Computed values

A V_Pt^0 center in LiPtIn2 intermetallic (Fm-3m) (32-atom cell) was studied in DFT (PBEsol), where its density of states within about 0.4 eV of the Fermi level equals 0.253 states/eV per atom.

Within hybrid DFT (HSE06), the titanium vanadium carbide Ti3VC3 (Cmcm) is found to have a density of states within about 0.4 eV of the Fermi level of 0.332 states/eV per atom.

An Ag_Pt center in barium platinum germanide BaPt4Ge12 (Im-3) (1 in 8) was studied in mBEEF, where its density of states within about 0.4 eV of the Fermi level equals 0.458 states/eV per atom.

Within HISS, Hf4Ti2Si3Ge (Amm2) is found to have a density of states within about 0.4 eV of the Fermi level of 0.521 states/eV per atom and an energy of mixing from Hf2TiSi2 and Hf2TiGe2 in the P4/mbm structure of 0.590 meV/atom.